r2SCAN+rVV10 shifted to the HSE06 gap predicts that C15H18N4O2 [P-1, no. 2] has an onset of direct absorption at 1 per μm of 4.64 eV, a theoretical onset above band gap of 0.04 eV, an onset of direct absorption at 10 per μm of 4.77 eV, a direct absorption at 589 nm of 0.00 per μm and an efficiency of an ideal solar cell 0.5 μm thick by direct absorption of 0.0 %.
r²SCAN predicts that L21 ThAu2In has a wavelength (dip in reflectance) of 480 nm and a reflectance (dip in reflectance) of 38 %.
r²SCAN gives Mg3Ag3In2 [Pmmn] a resistivity times mean free path along worst axis of 21.3 ×10⁻¹⁶ Ω m².
r²SCAN gives Na2Al(OH)4Cl [P4/nmm, no. 129] a shear modulus of 18.9 GPa, a Young's modulus of 48.0 GPa, a Poisson ratio of 0.27, a density of 2.08 g/cm³, a hydrostatic bulk modulus of 35.1 GPa and a universal anisotropy index of 0.42.
r2SCAN+rVV10 gives C6H7N3OS [P-1, no. 2] a field gradient Vzz (O) of -13.6 ×10²¹ V/m², a field gradient's asymmetry (O) of 0.58, a quadrupole coupling size (O) of 8.44 MHz, a highest NQR line (O) of 2.39 MHz, a field gradient Vzz (S) of 20.3 ×10²¹ V/m² and a field gradient's asymmetry (S) of 0.73.
r²SCAN predicts that V2CrRu3 [Cmmm, no. 65] has an interband ε2 (3 eV) of 33 and an interband ε2 (5 eV) of 12.
r²SCAN gives Mg14ZnSn [P-6m2, no. 187] a plasma frequency of 5.39 eV, a rms Fermi velocity of 8.03 ×10⁵ m/s, a resistivity times mean free path of 14.2 ×10⁻¹⁶ Ω m², a lowest plasma frequency of 5.25 eV, a highest plasma frequency of 5.66 eV and a resistivity times mean free path along best axis of 13.1 ×10⁻¹⁶ Ω m².
r²SCAN predicts that Pd7Ag5 [Pmm2] has a mean Bader basin volume (Pd) of 15.9 Å³ and a mean Bader basin volume (Ag) of 15.6 Å³.